Relaxed structures from a DFT study of an O vacancy near the interface of amorphous SiO2 on β-Ga2O3(-201)

They can include metastable forms and reference structures, such as a clean host or a free molecule. Learned potentials proposed many of the starting structures, and made any amorphous part.

A periodic cell (Ga60O155Si33, charge +1, net moment 1 μB), relaxed in r2SCAN:
248
Lattice="10.5862 0 0 0.3246 10.5813 0 0 0 27.0751" pbc="T T T"
Ga 4.001 6.813 0.421
Ga 7.966 0.665 0.508
Ga 10.217 2.911 0.698
Ga 1.721 4.76 0.721
O 5.755 7.204 0.848
O 9.79 1.102 0.852
O 7.984 9.443 0.873
O 3.457 5.155 0.982
O 1.399 3.014 1.11
O 8.91 6.613 1.108
O 2.122 0.299 1.2
O 10.679 8.947 1.245
O 2.93 8.053 1.347
Ga 6.314 8.867 1.317
O 6.89 1.703 1.484
O 4.087 2.397 1.499
O 6.256 4.509 1.469
O 5.083 10.15 1.493
O 9.026 3.92 1.573
O 0.734 6.048 1.586
Ga 0.09 0.081 2.344
Ga 4.538 4.095 2.28
Ga 6.545 6.138 2.324
Ga 8.97 8.459 2.268
Ga 5.269 1.232 2.386
Ga 2.453 2.116 2.435
Ga 7.405 3.303 2.366
Ga 3.491 9.629 2.439
Ga 1.409 7.561 2.451
Ga 9.646 5.493 2.591
O 7.148 8.003 2.945
O 0.77 1.537 3.314
O 1.657 9.335 3.326
O 9.447 10.06 3.262
O 5.051 5.711 3.394
O 10.035 7.31 3.422
O 3.464 0.754 3.474
O 5.75 2.912 3.493
O 2.96 3.666 3.452
O 7.913 5.315 3.465
O 6.319 0.103 3.639
O 8.521 2.292 3.652
O 10.719 4.387 3.702
O 2.29 6.521 3.747
O 4.506 8.542 3.653
Ga 7.982 0.629 4.187
Ga 10.213 2.698 4.221
Ga 1.831 4.816 4.273
Ga 4.004 6.886 4.277
Ga 6.163 9.043 4.274
Ga 1.526 9.443 5.24
Ga 3.397 0.959 5.323
Ga 5.57 3.107 5.304
Ga 7.752 5.247 5.318
Ga 9.926 7.342 5.302
O 5.079 1.427 5.893
O 7.267 3.571 5.884
O 9.455 5.663 5.89
O 1.026 7.783 5.856
O 3.205 9.854 5.851
O 0.034 0.068 5.996
O 6.558 6.445 6.021
O 8.708 8.534 5.987
O 7.864 0.739 6.057
O 2.239 2.171 6.078
O 10.079 2.841 6.081
O 4.411 4.29 6.088
O 1.66 4.939 6.119
O 3.823 7.053 6.111
O 5.992 9.184 6.092
Ga 9.378 10.06 7.024
Ga 6.086 0.379 7.133
Ga 0.689 1.581 7.078
Ga 8.29 2.479 7.08
Ga 2.878 3.689 7.128
Ga 10.495 4.566 7.123
Ga 5.037 5.817 7.106
Ga 2.07 6.691 7.1
Ga 7.186 7.946 7.101
Ga 4.221 8.822 7.128
O 9.498 1.233 8.069
O 3.268 5.439 8.125
O 0.531 6.101 8.147
O 5.436 7.568 8.097
O 2.678 8.218 8.131
O 7.614 9.694 8.081
O 4.853 10.368 8.132
O 6.777 1.887 8.19
O 1.098 3.332 8.162
O 8.946 3.96 8.188
O 10.402 8.985 8.25
O 1.692 0.518 8.328
O 6.083 4.747 8.327
O 8.236 6.84 8.292
O 3.909 2.636 8.381
Ga 9.928 7.309 8.815
Ga 7.767 5.17 8.9
Ga 1.506 9.42 8.855
Ga 3.375 0.963 8.969
Ga 5.593 3.082 8.957
Ga 9.349 1.377 9.897
Ga 7.44 9.847 9.94
Ga 0.958 3.444 10.03
Ga 3.133 5.551 9.966
Ga 5.271 7.708 9.951
O 6.993 8.123 10.417
O 9.156 10.292 10.429
O 4.819 6.011 10.492
O 0.402 1.8 10.61
O 2.631 3.911 10.624
O 9.826 7.347 10.676
O 4.201 8.954 10.698
O 1.333 9.461 10.698
O 5.994 0.372 10.844
O 3.166 1.166 10.789
O 5.603 3.253 10.82
O 7.652 5.232 10.785
O 2.058 6.79 10.807
O 10.358 4.604 10.917
O 8.314 2.314 11.252
Ga 7.987 7.071 11.596
Ga 10.234 9.204 11.598
Ga 0.482 6.215 11.665
Ga 2.711 8.409 11.743
Ga 5.776 4.957 11.77
Ga 1.507 0.711 11.891
Ga 6.434 1.86 11.955
Ga 3.586 2.801 11.964
Ga 8.787 4.163 11.96
Ga 4.685 10.469 11.966
O 8.671 8.666 12.473
O 10.412 0.17 12.682
O 6.394 6.494 12.666
O 2.957 10.028 12.707
Ga 9.152 1.429 12.844
O 4.791 1.607 12.799
O 4.242 4.42 12.817
O 0.713 7.899 12.822
O 1.974 2.312 12.916
O 9.007 5.992 12.933
O 1.406 5.183 13
O 3.679 7.341 13.042
O 7.019 3.741 13.115
O 5.712 9.408 13.221
O 9.699 3.122 13.338
O 7.523 0.783 13.383
Ga 3.111 5.699 13.415
Ga 7.497 9.55 13.518
Ga 0.869 3.532 13.676
Ga 5.414 7.665 13.746
Si 8.445 6.627 14.395
Si 0.589 7.894 14.444
O 7.417 7.895 14.555
Si 7.04 3.928 14.746
O 1.695 6.868 15.018
O 0.963 9.353 15.011
O 7.849 5.291 15.147
O 9.809 7.259 15.052
O 7.69 2.597 15.448
O 5.567 4.008 15.441
O 0.852 4.141 15.421
O 4.924 7.331 15.482
O 9.304 0.333 15.621
O 3.228 5.22 15.621
Si 1.591 5.485 15.852
Si 0.561 10.455 16.087
O 1.196 1.191 16.204
Si 8.161 1.298 16.248
Si 4.256 4.161 16.329
O 3.306 2.857 16.376
Si 4.949 8.127 16.827
O 6.939 0.488 16.948
O 4.02 9.485 16.902
Si 2.152 2.076 17.172
O 1.03 5.889 17.298
O 6.459 8.602 17.286
O 9.032 1.917 17.491
O 0.628 9.714 17.531
O 4.626 4.627 17.857
O 8.328 4.464 18.021
O 4.34 7.224 18.067
Si 6.822 9.956 18.068
O 3.026 1.192 18.185
O 1.25 3.002 18.208
Si 3.913 10.285 18.306
Si 8.495 2.978 18.503
Si 0.302 6.372 18.626
O 9.291 6.751 18.588
Si 4.966 5.931 18.776
O 6.571 6.212 18.843
O 5.451 10.374 18.893
Si 8.083 5.757 19.01
Si 1.19 9.217 18.961
O 8.068 9.737 19.106
O 1.1 7.627 19.192
O 2.739 9.604 19.216
O 7.361 2.46 19.552
Si 0.662 3.535 19.588
O 0.442 5.11 19.639
O 9.687 2.844 19.757
O 10.684 9.841 19.997
O 4.4 5.758 20.294
Si 9.104 9.814 20.337
O 8.288 5.268 20.54
Si 8.398 2.182 20.786
O 1.319 3.112 20.959
O 8.611 0.671 21.084
O 8.783 8.704 21.474
O 3.087 1.44 21.587
Si 4.617 5.223 21.815
O 2.506 9.309 21.8
O 6.125 4.653 21.92
Si 7.725 4.664 21.932
O 8.213 3.1 22.044
Si 2.457 2.885 22.059
O 3.58 3.996 22.051
Si 2.889 0.084 22.365
O 4.361 6.293 22.991
O 8.453 5.368 23.147
Si 9.131 8.802 23.066
O 10.771 8.505 23.181
Si 1.661 9.04 23.199
O 1.467 0.208 23.429
O 4.399 10.409 23.397
O 1.719 2.718 23.497
O 8.846 10.315 23.541
O 8.297 7.77 23.941
O 2.761 8.497 24.214
Si 1.124 1.547 24.444
Si 7.949 6.251 24.411
Si 4.955 6.671 24.492
O 5.354 8.271 24.498
O 6.385 5.946 24.587
Si 4.162 9.312 24.609
O 10.138 1.465 24.663
Si 8.909 0.391 24.978
O 8.671 5.821 25.737
O 3.931 6.448 25.682
O 7.768 1.104 25.802
O 1.969 1.426 25.791
O 9.704 9.666 25.819
O 4.009 10.067 26.019
O 1.553 9.564 26.211
O 10.725 7.3 26.274
Si 2.306 0.082 26.689
O 10.699 4.657 26.693
Si 10.788 8.849 26.685
Si 9.801 6.073 26.871

A periodic cell (Ga60O155Si33, charge +1, net moment 1 μB), relaxed in r2SCAN:
248
Lattice="10.5862 0 0 0.3246 10.5813 0 0 0 27.0751" pbc="T T T"
Ga 4.013 6.81 0.405
Ga 7.969 0.655 0.464
Ga 10.228 2.914 0.714
Ga 1.717 4.77 0.73
O 9.787 1.113 0.845
O 5.76 7.2 0.879
O 7.989 9.443 0.899
O 3.454 5.162 0.995
O 1.412 3.016 1.104
O 8.908 6.594 1.122
O 2.11 0.304 1.183
Ga 6.32 8.862 1.326
O 10.677 8.937 1.256
O 2.945 8.045 1.361
O 6.908 1.689 1.475
O 4.099 2.397 1.501
O 6.264 4.504 1.481
O 5.092 10.148 1.5
O 9.031 3.907 1.596
O 0.758 6.03 1.649
Ga 0.099 0.079 2.32
Ga 4.54 4.097 2.28
Ga 6.556 6.133 2.335
Ga 8.979 8.464 2.283
Ga 5.284 1.23 2.378
Ga 2.46 2.111 2.423
Ga 7.41 3.288 2.364
Ga 3.494 9.63 2.425
Ga 1.425 7.561 2.461
Ga 9.658 5.492 2.598
O 7.156 8.007 2.966
O 0.768 1.536 3.3
O 1.664 9.337 3.328
O 9.466 10.066 3.269
O 2.962 3.662 3.45
O 5.064 5.705 3.409
O 10.031 7.315 3.436
O 3.462 0.752 3.47
O 5.758 2.904 3.494
O 7.923 5.322 3.476
O 6.332 0.104 3.641
O 8.527 2.288 3.661
O 0.137 4.38 3.717
O 4.511 8.543 3.652
O 2.302 6.527 3.768
Ga 7.993 0.627 4.191
Ga 10.219 2.692 4.224
Ga 1.838 4.818 4.272
Ga 4.017 6.886 4.283
Ga 6.16 9.051 4.273
Ga 1.53 9.448 5.243
Ga 3.401 0.962 5.322
Ga 5.578 3.108 5.305
Ga 7.758 5.25 5.326
Ga 9.929 7.347 5.313
O 3.212 9.855 5.84
O 5.087 1.425 5.882
O 7.277 3.57 5.877
O 9.463 5.664 5.886
O 1.032 7.788 5.85
O 0.039 0.073 5.998
O 6.566 6.45 6.023
O 8.712 8.541 5.987
O 7.874 0.741 6.058
O 2.244 2.174 6.077
O 10.088 2.838 6.082
O 4.42 4.292 6.088
O 1.669 4.941 6.118
O 3.834 7.056 6.114
O 6.001 9.184 6.087
Ga 9.382 10.068 7.037
Ga 6.09 0.386 7.137
Ga 0.695 1.587 7.09
Ga 8.295 2.485 7.088
Ga 2.886 3.694 7.136
Ga 10.502 4.571 7.124
Ga 5.043 5.821 7.116
Ga 2.078 6.693 7.102
Ga 7.19 7.952 7.11
Ga 4.226 8.826 7.129
O 9.501 1.243 8.082
O 3.275 5.443 8.128
O 0.532 6.11 8.132
O 5.443 7.575 8.098
O 2.679 8.228 8.116
O 7.615 9.701 8.08
O 4.853 10.377 8.117
O 6.775 1.899 8.178
O 1.104 3.339 8.161
O 8.949 3.973 8.175
O 10.414 8.982 8.235
O 1.707 0.516 8.314
O 6.1 4.746 8.315
O 8.25 6.841 8.28
O 3.924 2.634 8.371
Ga 9.936 7.313 8.825
Ga 7.775 5.178 8.911
Ga 1.512 9.424 8.858
Ga 3.382 0.968 8.978
Ga 5.598 3.092 8.97
Ga 9.364 1.373 9.924
Ga 0.97 3.454 10.04
Ga 3.143 5.559 9.983
Ga 5.28 7.708 9.963
Ga 7.446 9.848 9.952
O 7.008 8.12 10.4
O 9.172 10.278 10.399
O 4.84 6.002 10.472
O 0.429 1.799 10.583
O 2.653 3.905 10.603
O 9.833 7.351 10.675
O 4.2 8.964 10.676
O 1.336 9.471 10.69
O 5.993 0.393 10.815
O 3.171 1.173 10.788
O 5.626 3.266 10.823
O 7.669 5.237 10.781
O 2.045 6.81 10.763
O 10.363 4.611 10.903
O 8.335 2.317 11.251
Ga 7.994 7.077 11.607
Ga 10.241 9.211 11.602
Ga 0.495 6.218 11.672
Ga 2.715 8.408 11.738
Ga 5.772 4.961 11.795
Ga 1.513 0.725 11.898
Ga 6.448 1.865 11.96
Ga 3.581 2.824 11.992
Ga 8.791 4.168 11.971
Ga 4.69 10.478 11.964
O 8.667 8.687 12.458
O 6.403 6.506 12.646
O 10.41 0.191 12.66
O 2.962 10.033 12.696
O 4.794 1.617 12.787
O 4.229 4.446 12.819
O 0.727 7.921 12.806
Ga 9.154 1.44 12.912
O 1.966 2.329 12.911
O 9.023 6 12.925
O 1.44 5.179 12.963
O 3.702 7.329 12.989
O 7.043 3.74 13.125
O 5.726 9.406 13.197
O 7.508 0.784 13.341
O 9.717 3.135 13.335
Ga 3.115 5.725 13.517
Ga 7.506 9.551 13.542
Ga 0.88 3.561 13.7
Ga 5.42 7.668 13.74
Si 8.471 6.623 14.407
Si 0.61 7.923 14.438
O 7.433 7.889 14.544
Si 7.065 3.919 14.776
O 1.736 6.88 14.954
O 9.838 7.264 15.035
O 0.934 9.387 15.003
O 7.884 5.287 15.145
O 5.574 4.05 15.406
O 0.821 4.214 15.413
O 4.892 7.284 15.441
O 7.694 2.588 15.478
O 9.284 0.408 15.587
O 3.216 5.215 15.616
Si 1.582 5.536 15.873
Si 0.527 10.509 16.077
O 1.185 1.226 16.159
O 3.334 2.809 16.231
Si 8.128 1.299 16.336
Si 4.257 4.127 16.303
Si 4.907 8.039 16.821
O 6.882 0.393 16.862
O 3.952 9.376 16.899
Si 2.188 2.091 17.112
O 6.417 8.517 17.239
O 1.012 6.057 17.258
O 0.568 9.771 17.512
O 8.93 1.771 17.648
O 4.586 4.537 17.845
O 4.332 7.111 18.047
Si 6.79 9.875 18.012
O 3.068 1.166 18.079
O 1.397 3.11 18.11
O 8.311 4.283 18.113
Si 3.872 10.24 18.27
Si 0.248 6.411 18.624
O 9.217 6.652 18.556
Si 8.572 2.838 18.775
Si 4.945 5.824 18.792
O 5.417 10.29 18.847
O 6.546 6.065 18.902
Si 8.075 5.598 19.038
Si 1.089 9.305 18.969
O 8.043 9.624 19.02
O 0.938 7.725 19.213
O 2.66 9.65 19.198
Si 0.715 3.571 19.506
O 7.215 2.426 19.571
O 0.538 5.164 19.587
O 9.876 2.849 19.723
O 10.605 9.988 19.99
O 4.303 5.673 20.287
Si 9.015 9.824 20.298
O 8.345 5.184 20.586
O 1.563 3.234 20.811
O 8.27 0.585 21.059
Si 7.223 1.803 21.09
O 8.832 8.621 21.394
O 3.112 1.409 21.564
Si 4.6 5.222 21.826
O 2.567 9.259 21.78
Si 7.719 4.524 21.921
O 6.138 4.8 21.899
Si 2.51 2.881 22.013
O 7.905 2.924 22.047
O 3.684 3.932 22.199
Si 2.913 0.058 22.335
O 4.315 6.324 22.985
Si 9.161 8.7 22.976
O 10.808 8.444 23.144
O 8.466 5.139 23.196
Si 1.69 8.995 23.153
O 1.468 0.162 23.382
O 1.674 2.675 23.412
O 4.402 10.402 23.401
O 8.843 10.187 23.524
O 8.354 7.628 23.834
O 2.763 8.49 24.222
Si 7.949 6.139 24.347
Si 1.094 1.508 24.359
O 6.371 5.926 24.549
Si 4.95 6.668 24.469
O 5.356 8.268 24.534
O 10.113 1.393 24.615
Si 4.161 9.311 24.607
Si 8.895 0.316 24.927
O 1.908 1.4 25.743
O 8.618 5.796 25.741
O 3.946 6.433 25.687
O 7.757 1.042 25.761
O 9.687 9.634 25.846
O 3.993 10.074 26.02
O 1.551 9.52 26.233
O 10.711 7.263 26.302
Si 2.276 0.082 26.658
O 10.671 4.649 26.73
Si 10.779 8.819 26.687
Si 9.745 6.053 26.85

A periodic cell (Ga60O155Si33, charge +2), relaxed in r2SCAN:
248
Lattice="10.5862 0 0 0.3246 10.5813 0 0 0 27.0751" pbc="T T T"
Ga 4.003 6.811 0.415
Ga 7.967 0.656 0.502
Ga 10.224 2.908 0.727
Ga 1.717 4.76 0.733
O 9.789 1.106 0.859
O 5.755 7.198 0.867
O 7.985 9.437 0.891
O 3.453 5.155 0.984
O 1.405 3.011 1.117
O 8.904 6.596 1.113
O 2.108 0.29 1.211
Ga 6.315 8.86 1.325
O 10.675 8.939 1.256
O 2.936 8.044 1.361
O 6.896 1.689 1.491
O 4.088 2.388 1.504
O 6.256 4.501 1.475
O 5.084 10.142 1.504
O 9.021 3.91 1.584
O 0.743 6.036 1.62
Ga 0.098 0.072 2.336
Ga 4.535 4.09 2.278
Ga 6.546 6.129 2.329
Ga 8.972 8.457 2.278
Ga 5.273 1.225 2.387
Ga 2.455 2.106 2.437
Ga 7.401 3.292 2.369
Ga 3.491 9.622 2.442
Ga 1.414 7.556 2.458
Ga 9.647 5.488 2.593
O 7.151 7.999 2.959
O 0.767 1.529 3.312
O 1.657 9.326 3.334
O 9.456 10.059 3.266
O 5.054 5.701 3.4
O 10.027 7.306 3.43
O 3.462 0.745 3.478
O 5.75 2.902 3.495
O 2.958 3.659 3.452
O 7.914 5.312 3.469
O 6.325 0.095 3.642
O 8.522 2.286 3.657
O 10.717 4.377 3.706
O 4.507 8.533 3.655
O 2.291 6.518 3.758
Ga 7.986 0.624 4.185
Ga 10.213 2.689 4.221
Ga 1.83 4.811 4.27
Ga 4.006 6.876 4.279
Ga 6.158 9.04 4.271
Ga 1.527 9.432 5.245
Ga 3.398 0.948 5.327
Ga 5.571 3.097 5.305
Ga 7.752 5.237 5.319
Ga 9.925 7.332 5.307
O 3.207 9.842 5.845
O 5.083 1.414 5.886
O 7.27 3.56 5.877
O 9.456 5.651 5.884
O 1.025 7.773 5.852
O 0.034 0.057 5.994
O 6.559 6.436 6.016
O 8.707 8.525 5.981
O 7.869 0.728 6.053
O 2.239 2.16 6.075
O 10.082 2.827 6.078
O 4.411 4.279 6.084
O 1.66 4.928 6.115
O 3.825 7.043 6.11
O 5.996 9.171 6.086
Ga 9.377 10.051 7.024
Ga 6.087 0.369 7.131
Ga 0.69 1.571 7.08
Ga 8.29 2.469 7.077
Ga 2.878 3.679 7.127
Ga 10.496 4.556 7.119
Ga 5.036 5.808 7.105
Ga 2.071 6.679 7.098
Ga 7.185 7.936 7.1
Ga 4.221 8.81 7.126
O 9.496 1.226 8.068
O 3.267 5.427 8.121
O 0.528 6.092 8.134
O 5.438 7.558 8.092
O 2.676 8.209 8.119
O 7.614 9.685 8.074
O 4.851 10.359 8.119
O 6.775 1.88 8.176
O 1.097 3.321 8.156
O 8.945 3.953 8.174
O 10.404 8.971 8.237
O 1.695 0.503 8.315
O 6.089 4.733 8.311
O 8.241 6.828 8.277
O 3.913 2.621 8.368
Ga 9.929 7.298 8.813
Ga 7.768 5.161 8.893
Ga 1.506 9.408 8.851
Ga 3.375 0.952 8.964
Ga 5.592 3.073 8.95
Ga 9.356 1.353 9.899
Ga 7.441 9.83 9.938
Ga 0.962 3.431 10.028
Ga 3.136 5.538 9.968
Ga 5.273 7.692 9.95
O 6.999 8.104 10.399
O 9.16 10.269 10.409
O 4.827 5.99 10.472
O 0.409 1.783 10.59
O 2.638 3.892 10.607
O 9.829 7.33 10.666
O 4.196 8.939 10.681
O 1.332 9.447 10.688
O 5.99 0.365 10.816
O 3.163 1.151 10.779
O 5.611 3.241 10.805
O 7.659 5.218 10.769
O 2.05 6.782 10.781
O 10.362 4.591 10.903
O 8.32 2.299 11.231
Ga 7.988 7.055 11.588
Ga 10.237 9.186 11.591
Ga 0.488 6.199 11.663
Ga 2.711 8.387 11.738
Ga 5.772 4.941 11.766
Ga 1.507 0.696 11.886
Ga 6.435 1.846 11.941
Ga 8.787 4.151 11.949
Ga 3.58 2.791 11.964
Ga 4.683 10.456 11.954
O 8.669 8.654 12.455
O 6.394 6.482 12.645
O 10.409 0.161 12.662
O 2.957 10.012 12.694
Ga 9.15 1.417 12.843
O 4.789 1.594 12.781
O 4.237 4.409 12.803
O 0.715 7.883 12.81
O 1.966 2.301 12.901
O 9.007 5.974 12.918
O 1.419 5.167 12.985
O 3.682 7.314 13.021
O 7.015 3.723 13.095
O 5.714 9.39 13.194
O 7.517 0.765 13.348
O 9.699 3.109 13.318
Ga 3.118 5.682 13.458
Ga 7.497 9.532 13.506
Ga 0.866 3.525 13.67
Ga 5.413 7.651 13.732
Si 8.442 6.607 14.384
Si 0.585 7.884 14.436
O 7.415 7.878 14.534
Si 7.029 3.905 14.733
O 1.69 6.858 15.011
O 9.805 7.24 15.036
O 0.95 9.347 14.991
O 7.838 5.271 15.126
O 7.681 2.571 15.42
O 5.554 3.986 15.422
O 0.828 4.139 15.407
O 4.915 7.317 15.461
O 9.295 0.323 15.602
O 3.217 5.198 15.575
Si 1.577 5.475 15.847
Si 0.55 10.441 16.08
O 1.185 1.174 16.206
Si 8.154 1.284 16.243
Si 4.245 4.146 16.315
O 3.279 2.854 16.37
Si 4.941 8.118 16.807
O 6.934 0.472 16.939
O 4.015 9.477 16.879
Si 2.142 2.058 17.178
O 1.038 5.872 17.299
O 6.455 8.588 17.258
O 9.025 1.912 17.477
O 0.608 9.684 17.514
O 4.606 4.629 17.836
O 8.303 4.446 18.01
O 4.327 7.22 18.045
Si 6.816 9.934 18.057
O 3.032 1.178 18.177
O 1.236 2.976 18.216
Si 3.907 10.265 18.291
Si 8.477 2.962 18.496
Si 0.294 6.351 18.625
O 9.282 6.725 18.575
Si 4.952 5.931 18.761
O 6.558 6.206 18.823
Si 1.176 9.199 18.949
O 5.443 10.344 18.881
Si 8.065 5.741 18.998
O 8.06 9.712 19.095
O 1.084 7.61 19.192
O 2.726 9.586 19.193
O 7.34 2.432 19.535
Si 0.641 3.512 19.594
O 0.431 5.088 19.637
O 9.662 2.828 19.753
O 10.676 9.835 19.984
O 4.388 5.766 20.28
Si 9.096 9.798 20.326
O 8.26 5.25 20.529
Si 8.369 2.16 20.776
O 1.286 3.085 20.971
O 8.591 0.651 21.079
O 8.786 8.686 21.466
O 3.1 1.468 21.605
Si 4.595 5.24 21.807
O 2.529 9.332 21.794
O 6.094 4.65 21.92
Si 7.695 4.646 21.919
O 8.174 3.08 22.032
Si 2.436 2.901 22.066
O 3.531 4.037 22.05
Si 2.903 0.107 22.37
O 4.356 6.318 22.984
O 8.43 5.345 23.136
Si 9.142 8.786 23.053
O 10.786 8.507 23.169
Si 1.673 9.05 23.182
O 1.468 0.216 23.427
O 4.404 10.433 23.414
O 1.709 2.727 23.514
O 8.85 10.294 23.544
O 8.322 7.75 23.94
O 2.764 8.514 24.212
Si 1.114 1.546 24.442
Si 7.941 6.236 24.395
Si 4.95 6.687 24.485
O 5.355 8.285 24.512
O 6.375 5.956 24.587
Si 4.163 9.328 24.613
O 10.128 1.458 24.67
Si 8.905 0.377 24.974
O 8.655 5.794 25.727
O 3.929 6.461 25.684
O 7.764 1.088 25.804
O 1.939 1.416 25.805
O 9.7 9.663 25.838
O 4.002 10.072 26.033
O 1.555 9.535 26.232
O 10.71 7.282 26.29
Si 2.292 0.074 26.693
O 10.683 4.644 26.721
Si 10.782 8.833 26.69
Si 9.772 6.057 26.861
